DFT results

GGA-PBEsol predicts that AgPt2 (I4/mmm) has a DOS within ~0.4 eV of EF of 1.045 states/eV per atom.